First-principles data

CdAl4Sb4O (R3m) by PBEsol => heat of formation -0.33 eV/atom
Mo5Re (C2/m) by MACE-MPA-0 (machine-learned potential) => heat of formation 0.02 eV/atom
Zn2ScSbO6 (R3, No. 146) by MACE-MPA-0 (machine-learned potential) => heat of formation -2.11 eV/atom
BaSrPb2S4 (P2/m) by PET-MAD-S 1.6 (machine-learned potential) => heat of formation -1.58 eV/atom
Ta2Pt2GeSi (Pmc21) by MACE-MPA-0 (machine-learned potential) => heat of formation -0.59 eV/atom
NiCo8Ag2 (C2/m, No. 12) by r2SCAN => heat of formation 0.19 eV/atom
Ni3N2 (R-3c, No. 167) by HSE06 (remark: doubtful: it relaxed to a cell whose proportions differ from the given one's by over 8%) => heat of formation 0.58 eV/atom
ordered Sr0.5Ca0.5Te2 (P4/nbm, No. 125) by r2SCAN => heat of formation -1.28 eV/atom